Simulation summary

We ran r2SCAN on Ca4AuSb3 [I-42d, no. 122] and found that its E_f is -1.07 eV atom⁻¹.
We ran r2SCAN+rVV10 on Zn2(CO3)S [P2_1/c, no. 14] and found that its E_f is -1.37 eV atom⁻¹.
When Sc3AsO6 [P-3m1] is calculated with r2SCAN+rVV10, the E_f is -2.97 eV atom⁻¹.
We ran r2SCAN on K2Co2O5 [Cmcm, no. 63] and found that its E_f is -1.33 eV atom⁻¹.
We ran r2SCAN+rVV10 on cubic ZrO2 [Fm-3m, no. 225] and found that its E_f is -3.76 eV atom⁻¹. Experiment gives ZrO2 (baddeleyite, P21/c) a formation enthalpy of -258.2 kcal/mol.
We ran r2SCAN on ZnNbF6 [Pmn2_1, no. 31] and found that its E_f is -2.98 eV atom⁻¹.
When Y2MnAl3 [R-3m, no. 166] is calculated with r2SCAN, the E_f is -0.51 eV atom⁻¹.
When In5BiSe [P3, no. 143] is calculated with r2SCAN+rVV10, the E_f is -0.15 eV atom⁻¹.
When CuInSnGeAs4 [I-4] is calculated with r2SCAN, the E_f is -0.14 eV atom⁻¹.
When Co3Ge [Pm-3m, no. 221] is calculated with r2SCAN, the E_f is 0.06 eV atom⁻¹.
When Ga5Ge2 [Cmce, no. 64] is calculated with r2SCAN, the E_f is 0.05 eV atom⁻¹.
When Al3SbO6 [R-3, no. 148] is calculated with r2SCAN+rVV10, the E_f is -2.87 eV atom⁻¹.